Calculated properties

Y12Pt6In (Im-3) by r²SCAN -> nearest neighbours (Y–Pt) 2.69 Å, nearest neighbours (Y–In) 3.50 Å